{"formula": "monoclinic ordered RuGe0.5Si0.5", "sg": "P2_1", "xc": "r2SCAN meta-GGA", "shortest distance between two atoms [Å]": 2.396}
{"formula": "monoclinic Sc3Sb2Te", "sg": "C2/m", "xc": "r2SCAN meta-GGA", "shortest distance between two atoms [Å]": 2.900}
{"formula": "monoclinic CoPdNi", "sg": "C2/m", "xc": "r2SCAN meta-GGA", "shortest distance between two atoms [Å]": 2.287}
{"formula": "monoclinic ordered In0.75Ga0.25P0.25Sb0.75", "sg": "Cm", "xc": "r2SCAN meta-GGA", "shortest distance between two atoms [Å]": 2.378}
{"formula": "monoclinic MgCuInTe3", "sg": "Cm", "xc": "HSE06 hybrid DFT", "shortest distance between two atoms [Å]": 2.600}
{"formula": "monoclinic Ba5Bi2O2", "sg": "C2/m", "xc": "HSE06 hybrid DFT", "shortest distance between two atoms [Å]": 2.493}
{"formula": "monoclinic IrNiO4", "sg": "P2/c", "xc": "r2SCAN meta-GGA", "remark": "doubtful", "shortest distance between two atoms [Å]": 1.880}
{"formula": "monoclinic ordered ZnSe0.2Te0.8", "sg": "Cm", "xc": "r2SCAN meta-GGA", "shortest distance between two atoms [Å]": 2.469}
{"formula": "Zr8N3O2", "sg": "C2/m", "xc": "r2SCAN meta-GGA", "shortest distance between two atoms [Å]": 2.254}
{"formula": "monoclinic Ti7Mn2", "sg": "C2/m", "xc": "r2SCAN meta-GGA", "shortest distance between two atoms [Å]": 2.468}
{"formula": "monoclinic Ga2AlAsSe3", "sg": "Cm", "xc": "HSE06 hybrid DFT", "shortest distance between two atoms [Å]": 2.309}
{"formula": "monoclinic CaMnF6", "sg": "C2/m", "xc": "HSE06 hybrid DFT", "shortest distance between two atoms [Å]": 1.798}
{"formula": "monoclinic FrCuAs", "sg": "C2/m", "xc": "r2SCAN meta-GGA", "shortest distance between two atoms [Å]": 2.323}
{"formula": "monoclinic AgAuS2", "sg": "C2/m", "xc": "r2SCAN meta-GGA", "shortest distance between two atoms [Å]": 2.375}
{"formula": "PtNiGe2", "sg": "P21/m", "xc": "r2SCAN meta-GGA", "shortest distance between two atoms [Å]": 2.330}
{"formula": "monoclinic ordered Si1.5Ge0.5C", "sg": "Cm", "xc": "r2SCAN meta-GGA", "shortest distance between two atoms [Å]": 1.572}